First-principles data

HgPb₂Sn₂Te₅ in P4mm, No. 99, at 1 gigapascals by r²SCAN -> lattice parameter a 4.415 angstrom, c 15.94 angstrom, mass density 7.966 g cm⁻³, mean nearest-neighbor separation 3.079 angstrom, shortest Pb nearest-neighbour distance 3.069 angstrom, first-shell Pb bond distance (max.) 3.483 angstrom
GeN₄SiZn₂ in Pc, No. 7, (010) plane strained biaxially by -1.5% by GGA-PBEsol -> lattice parameter a 5.033 angstrom, length of lattice vector b 5.397 angstrom, c 7.999 angstrom, mass density 5.644 g cm⁻³, mean nearest-neighbor separation 1.820 angstrom, shortest Zn nearest-neighbour distance 1.991 angstrom
MgPb₂Se₂Te in Imm2, No. 44, (010) plane strained biaxially by +0.75% by GGA-PBEsol -> lattice parameter a 4.243 angstrom, length of lattice vector b 6.158 angstrom, c 12.90 angstrom, mass density 7.138 g cm⁻³, mean nearest-neighbor separation 2.905 angstrom, shortest Pb nearest-neighbour distance 2.977 angstrom
Hf₂MoN₄Ti in R3m, No. 160 by GGA-PBE -> lattice parameter a 3.134 angstrom, c 30.43 angstrom, mass density 10.72 g cm⁻³, mean nearest-neighbor separation 2.193 angstrom, shortest Mo nearest-neighbour distance 2.196 angstrom, first-shell Mo bond distance (max.) 2.219 angstrom